Task: estimate the PET-MAD-S 1.6 (machine-learned potential) result for AgAlCd2S4 (space group I-42m).
Answer: lowest ω_opt(Γ) (< 0 if imaginary) 45.46 cm-1, lattice thermal conductivity at room temperature, averaged over x, y and z 2.235 W/(m K), κ_L (⊥ c, 300 K) 2.292 W/(m K), κ_L,c(300 K) 2.119 W/(m K) and directionally averaged lattice thermal conductivity at room temperature without isotope scattering 2.247 W/(m K)

Q: What does r2SCAN give for InKS2 (space group R-3m)?
A: The lowest ω_opt(Γ) (< 0 if imaginary) is 98.92 cm-1, the lattice thermal conductivity at room temperature, averaged over x, y and z is 2.798 W/(m K), the κ_L (⊥ c, 300 K) is 3.080 W/(m K), the κ_L,c(300 K) is 2.234 W/(m K) and the directionally averaged lattice thermal conductivity at room temperature without isotope scattering is 2.806 W/(m K).

Task: estimate the r2SCAN result for Al2InN3 (space group P3m1) (under biaxial strain of +2.25% in the (10-10) plane, other dimensions fixed).
Answer: lowest ω_opt(Γ) (< 0 if imaginary) 63.75 cm-1

Task: estimate the HSE06 result for titanium monocarbide (TiC) (space group P-6m2) (lattice parameters set to TiN values).
Answer: lowest ω_opt(Γ) (< 0 if imaginary) 265.7 cm-1